MoSSe [P-1], tin substitutional on molybdenum (site 1 of 2), 1 out of 8 by vdW-DF-cx (remark: doubtful: the moment doesn't fit the electron count, so bands are partly filled on this k-mesh) -> net spin magnetic moment per cell 1.177 Bohr magnetons, maximum spin magnetic moment on a single atom 0.244 Bohr magnetons
α-lithium aluminium oxide, nitrogen substitutional on oxygen, -0.75% (0001) biaxial strain ({111} of the parent cubic lattice), 1 out of 14 replaced by PBEsol -> net spin magnetic moment per cell 1 Bohr magnetons, maximum spin magnetic moment on a single atom 0.466 Bohr magnetons
AlN [F-43m], neutral Al vacancy, 54-atom cell by PBE -> net spin magnetic moment per cell 3 Bohr magnetons
zinc germanium dinitride [R3m], neutral nitrogen self-interstitial, supercell of 28 atoms by LDA (remark: doubtful: the moment doesn't fit the electron count, so bands are partly filled on this k-mesh) -> net spin magnetic moment per cell 0.557 Bohr magnetons, maximum spin magnetic moment on a single atom 0.136 Bohr magnetons
GaAl3O6 [R3], tin substitutional on aluminum (site 2 of 3), doped with 16.7% tin by r2SCAN -> net spin magnetic moment per cell 0.919 Bohr magnetons, maximum spin magnetic moment on a single atom 0.334 Bohr magnetons
PtCs2Cl3F3 [Fmm2], neutral chlorine antisite on the platinum site, supercell of 36 atoms by r2SCAN+rVV10 -> net spin magnetic moment per cell 1 Bohr magnetons
MgTa2O6 [Pmn21], neutral Ta vacancy, 36-atom cell by PBE -> net spin magnetic moment per cell 5 Bohr magnetons, maximum spin magnetic moment on a single atom 0.929 Bohr magnetons
ZnCdTe2 [P-4m2], neutral vacancy on the cadmium sublattice, supercell of 32 atoms by PBEsol (remark: doubtful: the moment doesn't fit the electron count, so bands are partly filled on this k-mesh) -> net spin magnetic moment per cell 0.620 Bohr magnetons, maximum spin magnetic moment on a single atom 0.046 Bohr magnetons